DFT results

the reaction SiH3OC(CH3)(CHC(CH3)(O))* → acac* + SiH3* on Co/Si-terminated CoSi2(110), acac: acetylacetonate
functional: harmonic transition-state theory on RPBE//rev-vdW-DF2
remark: a lower, chelated state may have been missed; it probably has a faster way to split
decadic logarithm of the forward rate coefficient in s⁻¹ at 200 °C: 0.9
decadic logarithm of the forward rate coefficient in s⁻¹ at 300 °C: 2.9
decadic logarithm of the forward rate coefficient in s⁻¹ at 400 °C: 4.3

reaction Ti(N(CH3)2)4* → Ti(N(CH3)2)3* + N(CH3)2* on Si-terminated C54-TiSi2(111) precovered with 17.6 Ti per nm², supercell area of 1.82 nm²
functional: harmonic transition-state theory on r²SCAN+rVV10//rev-vdW-DF2
remark: the same calculation in rev-vdW-DF2 missed its lab check on clean surfaces' barriers; the program warned about an electronic state; the barrier may be too high, as the path starts above the reactants' lowest state; may be too fast, as any rise to the separated fragments isn't counted
decadic logarithm of the forward rate coefficient in s⁻¹ at 200 °C: 9.0
decadic logarithm of the forward rate coefficient in s⁻¹ at 300 °C: 9.4
decadic logarithm of the forward rate coefficient in s⁻¹ at 400 °C: 9.8

the reaction cymene* + O* → cyclo[C(CH(CH3)2)CHCHC(CH2)CHCH]* + OH* on Ru(0001), cymene: p-cymene
functional: harmonic transition-state theory on r²SCAN+rVV10//rev-vdW-DF2
remark: the same calculation in rev-vdW-DF2 missed its lab check on barriers
log10 k_fwd (s⁻¹ per site, unit coverages) at 200 °C: -0.3
log10 k_fwd (s⁻¹ per site, unit coverages) at 300 °C: 2.1
log10 k_fwd (s⁻¹ per site, unit coverages) at 400 °C: 3.8
base-10 logarithm of the per-site reverse rate constant in s⁻¹ at 300 °C and unit coverages: 3.3

the reaction SiHCH3* → CH3* + SiH* on Co/Si-terminated CoSi(100)
functional: harmonic transition-state theory on rev-vdW-DF2
remark: this method missed its lab check on barriers
decadic logarithm of the forward rate coefficient in s⁻¹ at 200 °C: 2.2
decadic logarithm of the forward rate coefficient in s⁻¹ at 300 °C: 4.0
decadic logarithm of the forward rate coefficient in s⁻¹ at 400 °C: 5.3
base-10 logarithm of the per-site reverse rate constant in s⁻¹ at 300 °C and unit coverages: 8.2

conversion of adsorbed WOCl4 and adsorbed SiH3 into adsorbed WOCl3 and adsorbed SiH3Cl on Si-terminated tetragonal WSi2(112)
functional: harmonic transition-state theory on RPBE//rev-vdW-DF2
remark: further bonds break past the saddle
log10 k_fwd (s⁻¹ per site, unit coverages) at 200 °C: -2.6
log10 k_fwd (s⁻¹ per site, unit coverages) at 300 °C: -0.2
log10 k_fwd (s⁻¹ per site, unit coverages) at 400 °C: 1.6

SiH3SiH2* + SiH3* formation from Si3H8* on the (210) plane of TiSi with a terminating Si layer (unit cell edges b < c < a)
functional: harmonic transition-state theory on rev-vdW-DF2
remark: this method missed its lab check on barriers; an adsorbate has partly split; it probably has a faster way to split
decadic logarithm of the forward rate coefficient in s⁻¹ at 200 °C: 11.2
decadic logarithm of the forward rate coefficient in s⁻¹ at 300 °C: 11.5
decadic logarithm of the forward rate coefficient in s⁻¹ at 400 °C: 11.7

H-loss step CH3NCH* → CH3NC* + H* on the ScSi(010) slab (Sc/Si-terminated, bulk cell edges c < a < b)
functional: harmonic transition-state theory on RPBE//rev-vdW-DF2
decadic logarithm of the forward rate coefficient in s⁻¹ at 200 °C: 5.6
decadic logarithm of the forward rate coefficient in s⁻¹ at 300 °C: 6.9
decadic logarithm of the forward rate coefficient in s⁻¹ at 400 °C: 7.8
base-10 logarithm of the per-site reverse rate constant in s⁻¹ at 300 °C and unit coverages: 5.6

AlClI3* dissociation to AlI3* + Cl* on the CoAl(110) surface exposing both Al and Co
functional: harmonic transition-state theory on RPBE//rev-vdW-DF2
remark: a lower path, on which other bonds change too, may exist; the saddle is mainly another motion than the bond's breaking
decadic logarithm of the forward rate coefficient in s⁻¹ at 200 °C: 6.8
decadic logarithm of the forward rate coefficient in s⁻¹ at 300 °C: 7.8
decadic logarithm of the forward rate coefficient in s⁻¹ at 400 °C: 8.4

NH2NH* → NHNH* + H* on Ir(111)
functional: harmonic transition-state theory on rev-vdW-DF2
remark: this method missed its lab check on barriers
decadic logarithm of the forward rate coefficient in s⁻¹ at 200 °C: 4.2
decadic logarithm of the forward rate coefficient in s⁻¹ at 300 °C: 5.8
decadic logarithm of the forward rate coefficient in s⁻¹ at 400 °C: 7.0
base-10 logarithm of the per-site reverse rate constant in s⁻¹ at 300 °C and unit coverages: 5.8

CH3NCH* ⟶ CH3NC* + H* at the Al-terminated (110) facet of γ-phase TiAl
functional: harmonic transition-state theory on rev-vdW-DF2
remark: this method missed its lab check on barriers
decadic logarithm of the forward rate coefficient in s⁻¹ at 200 °C: 11.7
decadic logarithm of the forward rate coefficient in s⁻¹ at 300 °C: 12.0
decadic logarithm of the forward rate coefficient in s⁻¹ at 400 °C: 12.2
base-10 logarithm of the per-site reverse rate constant in s⁻¹ at 300 °C and unit coverages: 7.5

CH2OH* dissociation to CHOH* + H* on the IrAl(110) surface exposing both Al and Ir
functional: harmonic transition-state theory on r²SCAN+rVV10//rev-vdW-DF2
remark: the same calculation in rev-vdW-DF2 missed its lab check on barriers
decadic logarithm of the forward rate coefficient in s⁻¹ at 200 °C: 8.2
decadic logarithm of the forward rate coefficient in s⁻¹ at 300 °C: 9.0
decadic logarithm of the forward rate coefficient in s⁻¹ at 400 °C: 9.6
base-10 logarithm of the per-site reverse rate constant in s⁻¹ at 300 °C and unit coverages: 4.1

decomposition of surface-bound C2H2 to 2 surface-bound CH fragments on hafnium/nitrogen-terminated HfN(100)
functional: harmonic transition-state theory on optB88-vdW//rev-vdW-DF2
remark: the same calculation in rev-vdW-DF2 missed its lab check on barriers; the program warned about an electronic state
decadic logarithm of the forward rate coefficient in s⁻¹ at 200 °C: -15.3
decadic logarithm of the forward rate coefficient in s⁻¹ at 300 °C: -10.5
decadic logarithm of the forward rate coefficient in s⁻¹ at 400 °C: -7.0
base-10 logarithm of the per-site reverse rate constant in s⁻¹ at 300 °C and unit coverages: 4.6
log₁₀ of the surface reaction probability per collision from the gas phase at 300 °C: -9.8

dissociation of adsorbed Al(CH3CH(CH2)CH3)Cl2 into adsorbed AlCl2 and adsorbed CH3CH(CH2)CH3 on Al/Rh-terminated RhAl(110)
functional: harmonic transition-state theory on RPBE//rev-vdW-DF2
remark: an earlier saddle may be higher
decadic logarithm of the forward rate coefficient in s⁻¹ at 200 °C: 8.5
decadic logarithm of the forward rate coefficient in s⁻¹ at 300 °C: 9.2
decadic logarithm of the forward rate coefficient in s⁻¹ at 400 °C: 9.7
base-10 logarithm of the per-site reverse rate constant in s⁻¹ at 300 °C and unit coverages: 8.6
log₁₀ of the surface reaction probability per collision from the gas phase at 300 °C: -3.6

splitting of surface-bound C2H4 into 2 surface-bound CH2 fragments on silicon-terminated Mo3Si(110)
functional: harmonic transition-state theory on rev-vdW-DF2
remark: this method missed its lab check on barriers
decadic logarithm of the forward rate coefficient in s⁻¹ at 200 °C: 3.6
decadic logarithm of the forward rate coefficient in s⁻¹ at 300 °C: 5.2
decadic logarithm of the forward rate coefficient in s⁻¹ at 400 °C: 6.4
base-10 logarithm of the per-site reverse rate constant in s⁻¹ at 300 °C and unit coverages: 6.7
log₁₀ of the surface reaction probability per collision from the gas phase at 300 °C: -4.7

the reaction SiH2Br* → SiHBr* + H* on Si-terminated tetragonal MoSi2(112)
functional: harmonic transition-state theory on optB88-vdW//rev-vdW-DF2
remark: the same calculation in rev-vdW-DF2 missed its lab check on barriers
decadic logarithm of the forward rate coefficient in s⁻¹ at 200 °C: 4.9
decadic logarithm of the forward rate coefficient in s⁻¹ at 300 °C: 6.2
decadic logarithm of the forward rate coefficient in s⁻¹ at 400 °C: 7.2
base-10 logarithm of the per-site reverse rate constant in s⁻¹ at 300 °C and unit coverages: 4.2

CH3CHCH2* → CH3CHCH* + H* on Co(0001)
functional: harmonic transition-state theory on rev-vdW-DF2
remark: this method missed its lab check on barriers
decadic logarithm of the forward rate coefficient in s⁻¹ at 200 °C: 9.2
decadic logarithm of the forward rate coefficient in s⁻¹ at 300 °C: 10.0
decadic logarithm of the forward rate coefficient in s⁻¹ at 400 °C: 10.5
base-10 logarithm of the per-site reverse rate constant in s⁻¹ at 300 °C and unit coverages: 8.7
log₁₀ of the surface reaction probability per collision from the gas phase at 300 °C: 0.0

Ru(CH3)Cl(CO)3(ads) → RuCl(CO)3(ads) + CH3(ads) on RuAl(100) with Al termination
functional: harmonic transition-state theory on rev-vdW-DF2
remark: this method missed its lab check on barriers; no saddle, as the path falls straight to the products
decadic logarithm of the forward rate coefficient in s⁻¹ at 200 °C: 10.2
decadic logarithm of the forward rate coefficient in s⁻¹ at 300 °C: 10.7
decadic logarithm of the forward rate coefficient in s⁻¹ at 400 °C: 11.1
base-10 logarithm of the per-site reverse rate constant in s⁻¹ at 300 °C and unit coverages: 1.9

dissociation of adsorbed AlH(CH3)I into Al(CH3)I* and H* on Al-terminated Al3Ta(110)
functional: harmonic transition-state theory on r²SCAN+rVV10//rev-vdW-DF2
remark: the same calculation in rev-vdW-DF2 missed its lab check on barriers
decadic logarithm of the forward rate coefficient in s⁻¹ at 200 °C: 6.4
decadic logarithm of the forward rate coefficient in s⁻¹ at 300 °C: 7.7
decadic logarithm of the forward rate coefficient in s⁻¹ at 400 °C: 8.6
log₁₀ of the surface reaction probability per collision from the gas phase at 300 °C: 0.0

adsorbed-state conversion of Ti(NH)Cl3 into Ti(HCl)NCl2 on (100)-oriented TiN with nitrogen/titanium surface termination
functional: harmonic transition-state theory on optB88-vdW//rev-vdW-DF2
remark: the same calculation in rev-vdW-DF2 missed its lab check on barriers
decadic logarithm of the forward rate coefficient in s⁻¹ at 200 °C: -12.1
decadic logarithm of the forward rate coefficient in s⁻¹ at 300 °C: -7.4
decadic logarithm of the forward rate coefficient in s⁻¹ at 400 °C: -4.2

reaction MoO(Cp)* → MoO* + (Cp)* on Mo(110)
functional: harmonic transition-state theory on r²SCAN+rVV10//rev-vdW-DF2
remark: the same calculation in rev-vdW-DF2 missed its lab check on barriers
decadic logarithm of the forward rate coefficient in s⁻¹ at 200 °C: 3.1
decadic logarithm of the forward rate coefficient in s⁻¹ at 300 °C: 4.9
decadic logarithm of the forward rate coefficient in s⁻¹ at 400 °C: 6.1
base-10 logarithm of the per-site reverse rate constant in s⁻¹ at 300 °C and unit coverages: 7.7

the reaction HCl* → Cl* + H* on Ni/Si-terminated NiSi(111)
functional: harmonic transition-state theory on RPBE//rev-vdW-DF2
decadic logarithm of the forward rate coefficient in s⁻¹ at 200 °C: 10.7
decadic logarithm of the forward rate coefficient in s⁻¹ at 300 °C: 10.9
decadic logarithm of the forward rate coefficient in s⁻¹ at 400 °C: 11.0
base-10 logarithm of the per-site reverse rate constant in s⁻¹ at 300 °C and unit coverages: -3.7
log₁₀ of the surface reaction probability per collision from the gas phase at 300 °C: -3.8

surface reaction SiCl3OC(CH3)(CHC(CH3)(O))(ads) → SiCl2OC(CH3)(CHC(CH3)(O))(ads) + Cl(ads) on PtSi(011) with Si termination (b < a < c setting)
functional: harmonic transition-state theory on RPBE//rev-vdW-DF2
remark: a lower, chelated state may have been missed
decadic logarithm of the forward rate coefficient in s⁻¹ at 200 °C: 0.1
decadic logarithm of the forward rate coefficient in s⁻¹ at 300 °C: 2.2
decadic logarithm of the forward rate coefficient in s⁻¹ at 400 °C: 3.7

reaction Rh(cod)(Cp)* + O* → Rh(cyclo[CH2CH2CHCHCH2CHCHCH])(Cp)* + OH* on Rh(111), cod: 1,5-cyclooctadiene
functional: harmonic transition-state theory on r²SCAN+rVV10//rev-vdW-DF2
remark: the same calculation in rev-vdW-DF2 missed its lab check on barriers; DFT didn't follow the whole path; the slab's lower magnetic state isn't used
log10 k_fwd (s⁻¹ per site, unit coverages) at 200 °C: -0.5
log10 k_fwd (s⁻¹ per site, unit coverages) at 300 °C: 1.8
log10 k_fwd (s⁻¹ per site, unit coverages) at 400 °C: 3.4

reaction Mo(HN(CH3)2)(N(CH3)2)2(NH)* → Mo(N(CH3)2)2(NH)* + HN(CH3)2* on Mo/N-terminated β-Mo2N(001)
functional: harmonic transition-state theory on RPBE//rev-vdW-DF2
remark: the barrier may be too low, as DFT didn't follow the whole path
decadic logarithm of the forward rate coefficient in s⁻¹ at 200 °C: 9.5
decadic logarithm of the forward rate coefficient in s⁻¹ at 300 °C: 10.4
decadic logarithm of the forward rate coefficient in s⁻¹ at 400 °C: 11.0
base-10 logarithm of the per-site reverse rate constant in s⁻¹ at 300 °C and unit coverages: 7.3

reaction NbCp2* → Nb(Cp)* + (Cp)* on Si-terminated NbSi2(10-12)
functional: harmonic transition-state theory on RPBE//rev-vdW-DF2
decadic logarithm of the forward rate coefficient in s⁻¹ at 200 °C: 12.4
decadic logarithm of the forward rate coefficient in s⁻¹ at 300 °C: 12.6
decadic logarithm of the forward rate coefficient in s⁻¹ at 400 °C: 12.7
base-10 logarithm of the per-site reverse rate constant in s⁻¹ at 300 °C and unit coverages: -0.9

HCN* → CH* + N* on Ni(111)
functional: harmonic transition-state theory on optB88-vdW//rev-vdW-DF2
remark: the same calculation in rev-vdW-DF2 missed its lab check on barriers
decadic logarithm of the forward rate coefficient in s⁻¹ at 200 °C: 0.0
decadic logarithm of the forward rate coefficient in s⁻¹ at 300 °C: 2.2
decadic logarithm of the forward rate coefficient in s⁻¹ at 400 °C: 3.8
base-10 logarithm of the per-site reverse rate constant in s⁻¹ at 300 °C and unit coverages: 2.8
log₁₀ of the surface reaction probability per collision from the gas phase at 300 °C: -1.3

the reaction Pt(CH2)(CH3)* → Pt(CH3)* + CH2* on Pt(111)
functional: harmonic transition-state theory on optB88-vdW//rev-vdW-DF2
remark: the same calculation in rev-vdW-DF2 missed its lab check on barriers
decadic logarithm of the forward rate coefficient in s⁻¹ at 200 °C: 4.9
decadic logarithm of the forward rate coefficient in s⁻¹ at 300 °C: 6.2
decadic logarithm of the forward rate coefficient in s⁻¹ at 400 °C: 7.2
base-10 logarithm of the per-site reverse rate constant in s⁻¹ at 300 °C and unit coverages: 9.6

ScCp2Cl dechlorination (ScCp2Cl* + AlI2* → ScCp2* + AlClI2*) over Al/Sc-terminated Al3Sc(111)
functional: harmonic transition-state theory on r²SCAN+rVV10//rev-vdW-DF2
remark: the same calculation in rev-vdW-DF2 missed its lab check on barriers
log10 k_fwd (s⁻¹ per site, unit coverages) at 200 °C: 9.3
log10 k_fwd (s⁻¹ per site, unit coverages) at 300 °C: 9.9
log10 k_fwd (s⁻¹ per site, unit coverages) at 400 °C: 10.3
base-10 logarithm of the per-site reverse rate constant in s⁻¹ at 300 °C and unit coverages: 9.9

reaction Ti(CH3CH(CH3)O)2* → Ti(CH3CH(CH3)O)* + CH3CH(CH3)O* on Al-terminated Al3Ti(110)
functional: harmonic transition-state theory on rev-vdW-DF2
remark: this method missed its lab check on barriers; the program warned about an electronic state
decadic logarithm of the forward rate coefficient in s⁻¹ at 200 °C: 0.9
decadic logarithm of the forward rate coefficient in s⁻¹ at 300 °C: 3.0
decadic logarithm of the forward rate coefficient in s⁻¹ at 400 °C: 4.4
base-10 logarithm of the per-site reverse rate constant in s⁻¹ at 300 °C and unit coverages: 9.3

dissociation of adsorbed AlHCl2 into AlHCl* and Cl* on Al-terminated θ-CuAl2(001)
functional: harmonic transition-state theory on r²SCAN+rVV10//rev-vdW-DF2
remark: the same calculation in rev-vdW-DF2 missed its lab check on barriers
decadic logarithm of the forward rate coefficient in s⁻¹ at 200 °C: 8.8
decadic logarithm of the forward rate coefficient in s⁻¹ at 300 °C: 9.5
decadic logarithm of the forward rate coefficient in s⁻¹ at 400 °C: 9.9
base-10 logarithm of the per-site reverse rate constant in s⁻¹ at 300 °C and unit coverages: 10.6
log₁₀ of the surface reaction probability per collision from the gas phase at 300 °C: 0.0

CH3C(CH)N* dissociation into CH3CN* and CH* on W(110)
functional: harmonic transition-state theory on optB88-vdW//rev-vdW-DF2
remark: the same calculation in rev-vdW-DF2 missed its lab check on barriers
decadic logarithm of the forward rate coefficient in s⁻¹ at 200 °C: 6.1
decadic logarithm of the forward rate coefficient in s⁻¹ at 300 °C: 7.3
decadic logarithm of the forward rate coefficient in s⁻¹ at 400 °C: 8.2
base-10 logarithm of the per-site reverse rate constant in s⁻¹ at 300 °C and unit coverages: -1.2

AlClI3* dissociation to AlI3* + Cl* on the NiAl(110) surface exposing both Al and Ni
functional: harmonic transition-state theory on rev-vdW-DF2
remark: this method missed its lab check on barriers; an adsorbate has partly split; no saddle was found on the path
decadic logarithm of the forward rate coefficient in s⁻¹ at 200 °C: 5.8
decadic logarithm of the forward rate coefficient in s⁻¹ at 300 °C: 7.2
decadic logarithm of the forward rate coefficient in s⁻¹ at 400 °C: 8.2